Calculated properties

When TlVTeO5 (Pna21) is measured, the density is 6.103 g/cm³ (single crystal, calculated from X-ray cell, X-ray diffraction). TlVTeO5 (P1) was studied in r²SCAN, where its density ρ equals 4.98 g/cm^3 and its atomization energy per atom equals 4.58 eV/atom.
As measured, Rb2O2 (Immm) has a density of 3.8 g/cm³ (orthorhombic, 298 K). Rb$_2$O$_2$ (Immm) was studied in r²SCAN, where its density ρ equals 3.81 g/cm^3, its ΔE vs. competing phases equals -93 meV per atom and its atomization energy per atom equals 2.92 eV/atom.
As measured, Na2Pd3O4 (Immm) has a density of 6.49 g/cm³ (orthorhombic, X-ray density, X-ray diffraction). Na2Pd3O4 (Immm) was studied in r²SCAN, where its density ρ equals 6.49 g/cm^3, its ΔE vs. competing phases equals -5 meV per atom and its atomization energy per atom equals 3.86 eV/atom.
BeHfF6 (P1) was studied in rev-vdW-DF2, where its density ρ equals 5.32 g/cm^3.